First-principles data

Fe2Pt5Zn (I4/mmm, #139), spin-paired calculation by r2SCAN+rVV10 -> density of states within about 0.4 eV of the Fermi energy 1.194 states/eV per atom, total energy with respect to the ferromagnetically initialised solution 1435 meV per Fe atom
Ga2BN2Sb (P3m1) by optB88-vdW -> density of states within about 0.4 eV of the Fermi energy 0.108 states/eV per atom
C4N5S3 (P-1, #2), pressurized to 1 GPa by DFT-LDA -> density of states within about 0.4 eV of the Fermi energy 0.172 states/eV per atom
Y4BSeS2 (Imma, #74), Imma atomic arrangement with 46% mixed pairs by r2SCAN+SOC -> density of states within about 0.4 eV of the Fermi energy 0.277 states/eV per atom
Cu2GaBSe4 (Ama2, #40), in the Cu2InBSe4 lattice by GGA-PBEsol -> density of states within about 0.4 eV of the Fermi energy 0.141 states/eV per atom
AgCuHgSnSe4 (Aem2, #39) by r²SCAN -> density of states within about 0.4 eV of the Fermi energy 0.225 states/eV per atom, E − E(I-4 ordering) 52.92 meV/atom
selenospinel CuRh2Se4, under biaxial strain of -1.5% in the (100) plane by r²SCAN -> density of states within about 0.4 eV of the Fermi energy 0.438 states/eV per atom, E_strained − E_unstrained 3.364 meV/atom, mean in-plane stress σ∥ (positive = tensile) -1.857 GPa
In8Ge3 (C2/m, #12), under biaxial strain of +3.6% in the (001) plane by BEEF-vdW (remark: doubtful) -> density of states within about 0.4 eV of the Fermi energy 0.454 states/eV per atom
Mo4Rh8Co3Ni (Cm, #8) by optB88-vdW -> density of states within about 0.4 eV of the Fermi energy 0.864 states/eV per atom, DOS spin polarization near EF -2.81 %, maximum site-projected spin moment 0.670 μB
WNb3S7Te (Pm, #6), pressurized to 4.5 GPa by DFT-LDA -> density of states within about 0.4 eV of the Fermi energy 0.615 states/eV per atom
HfTa3Zn8 (P3m1), on the lattice of HfZr3Zn8 by r²SCAN -> density of states within about 0.4 eV of the Fermi energy 0.709 states/eV per atom
TiMo2TaS8 (P-6m2, #187), -0.8% uniaxial strain parallel to [1-100] by TASK -> density of states within about 0.4 eV of the Fermi energy 0.274 states/eV per atom
Ag2AuCu5 (Immm, #71) by GGA-PBEsol -> density of states within about 0.4 eV of the Fermi energy 0.272 states/eV per atom, E − E(Cmmm ordering) -9.723 meV/atom
SrRu2GeAs (Fmm2), I4mm order by vdW-DF3-opt1 -> density of states within about 0.4 eV of the Fermi energy 0.487 states/eV per atom
Si-V, initial structure: P6/mmm by GFN1-xTB (tight binding) -> density of states within about 0.4 eV of the Fermi energy 0.529 states/eV per atom
FeTi2S4 (Fd-3m), at 4 GPa by GGA-PBEsol -> density of states within about 0.4 eV of the Fermi energy 0.827 states/eV per atom, maximum site-projected spin moment 2.282 μB